Simulation summary

[r2SCAN+rVV10] Al2NP (P3m1), (11-20) surface, 5.2 Å film: surface energy = 0.93 J/m2
[revPBE+D3(BJ)] orthorhombic SnSeS(110) surface (#74), 5.3 Å thick film: electron affinity = 4.41 eV
[DFT (PBEsol)] trigonal Pt₄Pd₄Te₁₅S (#156): density of states within about 0.4 eV of the Fermi level = 0.443 states/eV per atom
[RPBE] AlInGa6Sb6As2 (Imm2) (remark: doubtful: it includes the strain energy of another functional's geometry): energy of mixing from InGa3Sb3As and AlGa3Sb3As in the Amm2 structure = 1.788 meV/atom
[PET-OMAD-S+D3(BJ) (machine-learned potential)] monoclinic Mg₃Zn₅S₈ (#6): volume = 19.8 Å³/atom
[DFT (PBEsol)] trigonal Cu₂InAlO₄(101̄0) surface (#164), 8.0 Å thick film: ionization potential = 4.92 eV
[PW91] NaCl-type tin antimonide: density of states within about 0.2 eV of the Fermi level = 0.437 states/eV per atom, mean Fermi velocity = 13.58 10⁵ m/s
[PET-OMAD-S (machine-learned potential)] rhombohedral Pb₄S₂SeTe(112̄0) surface (#160), 8.8 Å thick film: surface energy = 0.32 J/m2
[PW91] wurtzite magnesium telluride(112̄0) surface, 16.0 Å thick film: electron affinity = 3.26 eV
[DFT (PBEsol)] monoclinic Mg₃Zn₂O₅ (#12): theoretical smallest direct gap = 2.825 eV
[DFT (r2SCAN)] scheelite-type yttrium orthovanadate(001) surface, 5.6 Å thick film: surface energy = 0.81 J/m2
[DFT (PBE)] InScAl2O6 (P21/c), (010) surface, 10.3 Å film: ionization potential = 6.07 eV
[MACE-MPA-0 (machine-learned potential)] ScVAlAs (Pmn21): bulk modulus = 104 GPa
[DFT-LDA] rhombohedral GeSb₂Se₂Te₂ (#166) (remark: doubtful: it includes the strain energy of another functional's geometry): formation energy = -0.07 eV/atom
[DFT (PBEsol)] tetragonal AgCuAl₂(110) surface (#99), 7.9 Å thick film: work function = 4.40 eV
[mBJ] tetragonal NaBiO₂ (#141): hole mass (harmonic mean over directions) = 0.280 m_e
[DFT (PBE)] trigonal TiMoC(112̄0) surface (#156), 7.5 Å thick film: surface energy = 2.95 J/m2
[HSE06@PBE] rock-salt zinc oxide(001) surface, 17.1 Å thick film: theoretical smallest direct gap = 3.756 eV [expt.: bulk ZnO (P63mc): band gap 3.2 eV (300 K)]
[DFT (r2SCAN)] full-Heusler LiIrGa₂ (remark: doubtful: it includes the strain energy of another functional's geometry): formation energy = -0.56 eV/atom
[DFT-LDA] TiSnO4 (Cmmm), (010) surface, 10.0 Å film: electron affinity = 5.91 eV
[DFT (PBE)] Ti4Mo4C5 (Cm), Mg substituting for Ti (site 2 of 3), 1 in 8: density of states within about 0.4 eV of the Fermi level = 0.535 states/eV per atom
[DFT (PBEsol)] monoclinic GeSiO₄ (#4), neutral vacancy on the Ge sublattice (VGe), 24 atoms per supercell: mean outward shift of the defect site's first shell of neighbours = -0.356 Å, largest shift of a host atom = 0.915 Å
[HSE06@PBE] orthorhombic Li₂PdO₂(010) surface (#71), 5.7 Å thick film: theoretical band gap = 2.91 eV
[DFT-LDA] A-type Lu2O3 (P-3m1) (remark: doubtful: it includes the strain energy of another functional's geometry): formation energy = -3.88 eV/atom [expt.: Lu2O3 (Ia-3): formation enthalpy -1878.2 kJ/mol (298.15 K)]